Relaxed structures from a DFT study of the ligand transfer F* + TiCl4 → Cl* + TiFCl3, which hands Cl to the added Al atom (originally bonded to 5 F) on α-AlF3(01-12) with one added AlF3 unit

They can include metastable forms and reference structures, such as a clean host or a free molecule. Learned potentials proposed many of the starting structures, and made any amorphous part.

A slab (Al49Cl4F147Ti), relaxed in r2SCAN+rVV10 with the first 56 atoms held:
201
Lattice="13.872 0 0 0.5614 13.8607 0 0 0 27.5" pbc="T T F"
F 6.68 0.451 6
F 13.616 0.451 6.001
F 3.353 3.916 6
F 10.285 3.914 6.001
F 6.958 7.379 6.001
F 13.898 7.383 6
F 3.633 10.847 6
F 10.57 10.849 6
F 1.965 0.369 7.363
F 8.901 0.369 7.363
F 3.991 1.794 7.396
F 10.927 1.794 7.397
F 5.574 3.834 7.363
F 12.509 3.834 7.362
F 0.663 5.26 7.395
F 7.6 5.259 7.396
F 2.246 7.3 7.363
F 9.181 7.299 7.362
F 4.272 8.725 7.396
F 11.207 8.725 7.395
F 5.854 10.765 7.363
F 12.791 10.765 7.363
F 0.944 12.19 7.396
F 7.88 12.19 7.396
Al 0.153 0.141 7.579
Al 7.089 0.141 7.579
Al 3.762 3.606 7.579
Al 10.697 3.606 7.58
Al 0.434 7.072 7.579
Al 7.37 7.071 7.579
Al 4.042 10.536 7.579
Al 10.978 10.537 7.579
Al 3.605 0.18 7.966
Al 10.541 0.18 7.967
Al 0.277 3.646 7.966
Al 7.214 3.645 7.967
Al 3.886 7.111 7.966
Al 10.822 7.111 7.965
Al 0.559 10.576 7.966
Al 7.494 10.576 7.966
F 6.93 1.913 8.076
F 13.866 1.913 8.076
F 2.002 3.298 8.083
F 8.938 3.297 8.086
F 3.603 5.378 8.076
F 10.539 5.378 8.075
F 5.611 6.763 8.085
F 12.546 6.763 8.082
F 7.211 8.843 8.075
F 14.147 8.843 8.077
F 2.283 10.227 8.084
F 9.219 10.228 8.083
F 3.883 12.308 8.076
F 10.819 12.308 8.077
F 5.891 13.693 8.084
F 12.827 13.693 8.084
F 4.082 3.35 9.449
F 0.809 6.844 9.407
F 7.74 6.811 9.422
F 4.415 10.253 9.42
F 11.35 10.265 9.426
F 11.013 3.365 9.458
F 1.09 13.773 9.453
F 8.031 13.751 9.454
F 3.311 0.62 9.608
F 10.246 0.614 9.616
F 13.888 4.031 9.604
F 6.981 4.062 9.622
F 3.555 7.531 9.611
F 10.498 7.522 9.616
F 7.18 10.988 9.619
F 14.115 10.954 9.624
F 4.568 12.387 10.837
F 5.488 0.596 10.906
F 12.417 0.606 10.916
F 4.256 5.47 10.883
F 11.195 5.481 10.942
F 5.711 7.532 10.866
F 12.645 7.582 10.888
F 7.866 8.94 10.9
F 2.401 10.97 10.89
F 9.338 10.991 10.891
F 11.511 12.403 10.868
F 7.657 2.003 10.967
F 0.939 8.935 10.964
F 0.705 2.014 11.062
F 2.129 4.063 11.066
F 9.082 4.082 11.073
Al 0.522 7.211 11.13
Al 7.458 7.202 11.138
Al 4.154 10.658 11.134
Al 11.091 10.672 11.141
Al 0.294 0.253 11.21
Al 7.235 0.266 11.21
Al 3.899 3.724 11.207
Al 10.826 3.732 11.226
Al 3.767 0.259 11.312
Al 10.699 0.275 11.332
Al 0.379 3.77 11.331
Al 3.998 7.194 11.342
Al 7.342 3.742 11.371
F 13.939 5.537 11.442
Al 10.932 7.217 11.355
Al 0.687 10.664 11.377
Al 7.623 10.667 11.361
F 5.618 3.345 11.502
F 12.533 3.34 11.49
F 3.499 2.007 11.645
F 7.056 5.512 11.592
F 2.239 6.864 11.596
F 9.175 6.891 11.613
F 3.757 8.962 11.613
F 10.675 8.982 11.617
F 5.866 10.341 11.621
F 12.8 10.337 11.633
F 7.382 12.418 11.628
F 14.305 12.401 11.584
F 2.588 13.761 11.586
F 9.524 13.774 11.62
F 10.421 2.02 11.66
F 14.078 7.501 12.923
F 7.124 7.642 12.885
F 3.839 11.133 12.878
F 10.787 11.157 12.885
F 13.885 0.503 12.967
F 6.975 0.641 12.979
F 10.81 4.137 13.027
F 3.872 4.18 12.95
F 4.776 13.75 12.999
F 7.547 3.562 13.11
F 0.432 3.892 13.08
F 4.383 6.932 13.058
F 11.306 6.961 13.073
F 1.061 10.42 13.117
F 7.999 10.378 13.091
F 11.681 13.829 13.051
F 2.2 0.65 14.239
F 4.341 2.056 14.327
F 2.321 7.526 14.334
F 9.123 0.643 14.43
F 9.259 7.601 14.375
F 4.497 9.051 14.395
F 11.455 9.079 14.389
F 8.17 12.492 14.442
F 11.263 2.108 14.495
F 2.228 3.399 14.481
Al 7.518 7.348 14.54
Al 4.235 10.785 14.524
Al 11.182 10.806 14.53
F 5.975 11.016 14.452
F 12.928 11.032 14.479
F 7.817 5.62 14.562
Al 0.598 7.322 14.598
F 1.276 12.51 14.579
Al 3.923 0.346 14.727
Al 0.456 0.4 14.717
Al 7.362 0.367 14.712
F 13.913 2.128 14.68
Al 3.963 3.794 14.716
Al 10.882 0.361 14.804
Al 10.922 3.851 14.794
F 5.692 4.133 14.784
F 9.222 3.449 14.863
Al 0.541 3.808 14.87
Al 4.076 7.288 14.877
Al 11.007 7.345 14.887
Al 7.753 10.774 14.93
F 7.105 2.069 15.049
Al 7.458 3.846 14.958
F 12.673 4.189 15.044
F 0.899 5.595 14.986
Al 0.826 10.783 14.976
F 5.64 0.03 15.126
F 3.689 5.519 15.088
F 10.646 5.575 15.106
F 5.879 7.02 15.109
F 12.811 7.031 15.107
F 2.63 10.459 15.148
F 9.564 10.476 15.125
F 4.102 12.463 15.119
F 11.06 12.465 15.142
F 12.615 0.056 15.167
F 0.502 8.969 15.16
F 7.408 8.983 15.16
F 1.06 0.82 16.402
F 3.486 0.85 16.387
F 3.568 3.274 16.432
F 3.733 7.731 16.447
F 10.564 0.751 16.494
F 10.724 7.789 16.469
F 7.453 11.168 16.52
F 1.029 3.376 16.56
F 7.526 4.06 16.616
F 0.509 11.109 16.577
Al 2.283 2.08 17.003
Cl 7.84 0.227 17.139
Cl 10.838 3.485 17.266
Ti 9.516 1.665 17.925
F 8.416 2.626 18.845
Cl 2.295 2.011 19.072
Cl 10.554 0.649 19.509
